formula & system & method & remark & log10 of the reaction probability per collision from the gas (300 °C, if the layer doesn't block it) \\
\hline
reaction Ru(C2H5)Cp(CO)2* → Ru(CH3CH)Cp(CO)2* + H* on Ru(10-15) precovered with 11.8 H per nm² & 1.69 nm² surface supercell & harmonic transition-state theory on RPBE//rev-vdW-DF2 & may be too fast, as any rise to the separated fragments isn't counted & -12.3 \\